interstitial O at a high-Σ asymmetric grain boundary in bcc W (Σ75, (3 $\bar{4}$ 0)/(2 $\bar{1}$1 10), 52.2°), position 38 in the MLIP stability order of 117 sites (most stable = 1), coverage of 0.66 solute atoms per nm² / DFT (PBEsol) (remark: not checked against measurements) / impurity segregation energy from the most stable site in the tungsten bulk (negative if the impurity is bound) -2.04 eV